Simulation summary

MgPt2Zn2Ga2 (R-3m), (11-20) surface, 8.6 Å film / r²SCAN / surface formation energy 1.15 J m⁻²
(100) MoRh2Cu surface (No. 139), 7.7 Å thick film / PBEsol / surface formation energy 2.81 J m⁻²
(0001) Mg4IrCu2 surface (No. 166), 21.1 Å thick film / MACE-MPA-0 (machine-learned potential) / surface formation energy 0.81 J m⁻²
(110) SnSi3C2Ge2 surface (No. 42), 12.3 Å thick film / HSE06 (remark: doubtful: it includes the strain energy of another functional's geometry) / surface formation energy 0.77 J m⁻²